Simulation summary

formula	symmetry	case	functional	remark	result
reaction Hhfac* → hfac* + H* on Cu(111)	-	Hhfac: hexafluoroacetylacetone (enol), hfac: hexafluoroacetylacetonate	RPBE//rev-vdW-DF2	the reactant is unbound in this method, so this means little	intrinsic activation energy of the surface step, from the adsorbed reactant 1.06 eV
cubic BAs	F-43m	C on As's site, charge -1, no free-carrier scattering, 1e20 defects/cm³	PBEsol (partly with r²SCAN force constants) + T-matrix and Boltzmann transport	the same calculation in r2SCAN missed its lab check on dopants that give free carriers; from a small supercell, whose images affect the defect strongly	lattice thermal conductivity κL at 300 K in the mass-only approximation for defect scattering 223 W/m-K; LTC at 300 K with the defect modelled solely by changes in interatomic force constants 346 W/m-K
wurtzite AlN alloyed with B at 8.33% of the cation sites	-	(0001) thin film under -2% biaxial strain, one quasirandom Al₄₄B₄N₄₈ supercell	r²SCAN+rVV10	not checked against measurements	lattice parameter a 3.000 angstrom; c-axis lattice parameter 4.960 angstrom
InP (indium monophosphide)	F4̄3m, cubic	compressive loading in the [110] direction, uniaxial stress state	r2SCAN	-	lateral strain ε_lat parallel to [001] at 12% axial shortening 5.7 %
amorphous Al₂O₃ surface with an OH density of 7.2 nm⁻²	-	MoF6 adsorbed on a full inhibitor layer of ethanol (bound by EtOH + OH* → C2H5O* + H2O; 5.4 per nm²), less one molecule per cell,, 10 Pa gas pressure, 1.11 nm² cell	transition-state theory on rev-vdW-DF2//r²SCAN+rVV10	not checked against measurements; one patch of a glass that a learned potential made; the slab has a lower form; with estimated vibrations	log10 θeq of the intact molecule at 400 °C, neglecting reactions -9.5
Ir (iridium)	Fm3̄m, cubic	open step along [11-2] on the (111) surface, not reconstructed, height of one monolayer	LDA on rescaled PBEsol geometries	the same calculation in r2SCAN+rVV10 missed its lab check	E_step/E_step(B) (energies per length, close-packed B step with a triangular microfacet) 1.25; E_step per unit length (extrapolated to L → ∞ from terrace widths L = 5.4–13.6 Å) 306.1 meV/Å
Al (aluminium)	Fm3̄m, cubic	cleavage through a sheet of Ag on Al sites in the (111) plane, 3.63 Ag atoms/nm² (1 per 4 primitive surface cells), charge-neutral supercell, cleaved between atomic layers 2.30 Å apart	r²SCAN+rVV10 on r²SCAN geometries	not checked against measurements	Griffith work of fracture after relaxation (both fracture surfaces together) 2.05 J/m²
HfMo2	P63/mmc	r2SCAN structure	LAK + Boltzmann transport with a constant relaxation time	the same calculation in r2SCAN missed its lab check on Hall coefficients for a constant mean free path	ordinary RH at 295 K (H ∥ a, low-field limit, negative if electron-like) -0.902 ×10⁻¹⁰ m³/C; low-field ordinary RH (295 K, H ∥ c) 5.27 ×10⁻¹⁰ m³/C; directional mean of the ordinary Hall coefficient for ωcτ ≪ 1 at 295 K (RH < 0 for electrons) 1.16 ×10⁻¹⁰ m³/C
amorphous InGaZnO4 of low density (5.24 g/cm³)	-	Zn atom (bonded to 4 O; 3.38 Å from the defect) at interstitial H (charge -1; as a hydroxyl; nearest metals In at 2.4 Å, In at 2.5 Å, Zn at 2.6 Å, Zn at 2.8 Å and Ga at 3.1 Å)	LAK on r²SCAN geometries	such values missed their lab check; a learned potential made the glass; metals trap two of the electrons, and in HSE06 such forms are almost never as stable as charge +1; includes a lasting rearrangement of the glass	QCC C_Q for Zn-67 32.4 MHz
gaseous RuCl(CO)3	-	name: tricarbonylchlororuthenium	ωB97X-D3(BJ)	-	Ru–Cl interatomic distance 2.348 angstrom; center-to-ligand d_min(Ru–C) 1.881 angstrom; longest centre–ligand distance r_max(Ru–C) 1.974 angstrom; smallest ∠(C–Ru–C) 92 degrees; largest angle subtended at Ru by two C atoms 175 degrees; minimum bond angle θ(C–Ru–Cl) 88 degrees
the gas-phase silylation RhCl(CO)2 + Si2H6 → Rh(SiH3)(CO)2 + SiH3Cl	-	-	ωB97X-D3(BJ)	-	r(Rh–Si) for the bond formed in the first product 2.29 angstrom; BO_Mayer(Rh–Si) of the new bond in product 1 1.06; q_Hirshfeld(Rh) in product 1 0.07 e; newly formed Si–Cl bond distance in product 2 2.05 angstrom; Mayer bond order of the second product's new silicon–chlorine bond 1.13; charge on the silicon centre in the second product by Hirshfeld partitioning 0.34 e
hydrogenated amorphous silicon nitride (SiN:H) with 20% H (modelled as Si44N62H26)	-	one CH4 molecule, at one cell's bottleneck, in a ring of 9 Si and 9 N atoms, centred 1.23 Å from the nearest atom of the undisturbed glass, closest contact H to H 1.59 Å	PBE0-D3(BJ) on r²SCAN+rVV10 geometries	not checked against measurements; the glass is a bond-switching model	ETS − E_gas for permeation (TS: highest point of the easiest path through the glass, gas: free-gas reference state) 2.96 eV; migration energy Em (deepest site to the peak of the lowest-barrier path across the glass) 2.76 eV